First-principles data

| formula | functional | remark | migration barrier of the pair of substitutional Pd and a vacancy on Rh sites (along [001]) [eV] | migration barrier of the pair of substitutional Pd and a vacancy on Rh sites (along [1-30]) [eV] |
|---|---|---|---|---|
| intergranular diffusion of Pd along the Σ5 (310)[001] symmetrical tilt boundary in fcc Rh | RPBE | the same calculation in r2SCAN missed its lab check | 1.07 | 1.06 |